Crystal	Space group	Case	Theory	Remark	Result
La3ScO6	R-3	-	DD-r²SCANH with spin-orbit coupling	-	excess of the smallest direct bandgap over the fundamental bandgap at the DD-r2SCANH level 0.00 eV
Ir$_{4}$Ta$_{11}$	P4$_{2}$/mnm, no. 136	-	r2SCAN meta-GGA	-	magnetic moment per atom 0.00 μB/atom
spinel MgLu$_{2}$Se$_{4}$	-	(100) surface plane	r2SCAN meta-GGA	may be polar	surface energy γ 0.76 J/m^2
Nb$_{2}$CuS$_{4}$	P3m1, no. 156	-	r²SCAN+rVV10	-	shear modulus G 35 GPa; Young modulus 91 GPa
Ti2TcIr	Fm-3m	(211) surface	r²SCAN+rVV10	-	work function φ 3.82 eV
NbRe	Cmmm	dilute Ru solute	r2SCAN meta-GGA	-	Ru solution energy E$_{sol}$ 0.33 eV; ruthenium solution energy E$_{sol}$ at saturation 1.11 eV; change in supercell volume due to one Ru atom -0.8 Å3
Nb$_{10}$C$_{7}$	C2/m, no. 12	dilute H impurity	r2SCAN meta-GGA	-	solution energy of H on the C site -0.26 eV; solution energy of H on the C site at saturation 0.22 eV; relaxation volume of H on the C site -2.9 Å3
Cu$_{16}$YLa$_{15}$O$_{48}$	Cm, no. 8	-	r²SCAN+U	-	volume per atom 11.5 Å3/atom